Computed values

We ran RPBE on Mo/Ru(2 ML)/Ir(111) (single adatom, pseudomorphic film) (remark: the same calculation in r2SCAN+rVV10 missed its lab check on metal adatoms; the added element's arrangement is assumed) and found that its ΔE_ads from the free atom (negative = exothermic) is -4.789 eV.

When an Ir adatom on Cu(111) is calculated with r2SCAN+rVV10 (remark: this method missed its lab check on metal adatoms), the ΔE_ads from the free atom (negative = exothermic) is -4.190 eV.

When Ru/Ir(2 ML)/Rh(111) (single adatom, pseudomorphic film) is calculated with PBEsol (remark: the same calculation in r2SCAN+rVV10 missed its lab check on metal adatoms; functionals disagree on its spin; the added element's arrangement is assumed), the ΔE_ads from the free atom (negative = exothermic) is -5.704 eV.

We ran PBEsol on a single Ir adatom on Ru(0001) under 3% of biaxial tension (remark: the same calculation in r2SCAN+rVV10 missed its lab check on metal adatoms) and found that its ΔE_ads from the free atom (negative = exothermic) is -7.243 eV.

When a Ru adatom on Mg(0001) is calculated with r2SCAN+rVV10 (remark: this method missed its lab check on metal adatoms; the adatom is metastable, as it's lower once it enters or rearranges the surface; functionals disagree on its spin), the ΔE_ads from the free atom (negative = exothermic) is -3.277 eV.

We ran PBEsol on Pd/Pd(100), single adatom (remark: the same calculation in r2SCAN+rVV10 missed its lab check on metal adatoms) and found that its ΔE_ads from the free atom (negative = exothermic) is -3.772 eV.

When a single Cu adatom on a 1-ML pseudomorphic Nb overlayer on Mo(110) is calculated with RPBE (remark: the same calculation in r2SCAN+rVV10 missed its lab check on metal adatoms; the added element's arrangement is assumed), the ΔE_ads from the free atom (negative = exothermic) is -3.047 eV.

When a single V adatom on monolayer MoS2 is calculated with HSE06+D3(BJ)//r2SCAN+rVV10 (remark: the same calculation in r2SCAN+rVV10 missed its lab check on metal adatoms), the ΔE_ads from the free atom (negative = exothermic) is -2.173 eV.